Formula & Space group & Functional & Result \\
\hline
Mg4Co7As6 & Im-3m & r2SCAN & N_3d(E$_{F}$) of Co in states/(eV·Co atom) 0.42; N_4s(E$_{F}$) of As in states/(eV·As atom) 0.013; N_4p(E$_{F}$) of As in states/(eV·As atom) 0.14 \\
Ir2 La6 N1 Pt1 & P2$_{1}$/c & r2SCAN & N_5d(E$_{F}$) of La in states/(eV·La atom) 0.91; N_4f(E$_{F}$) of La in states/(eV·La atom) 0.083; N_5d(E$_{F}$) of Ir in states/(eV·Ir atom) 0.24; N_5d(E$_{F}$) of Pt in states/(eV·Pt atom) 0.11; N_2p(E$_{F}$) of N in states/(eV·N atom) 0.12 \\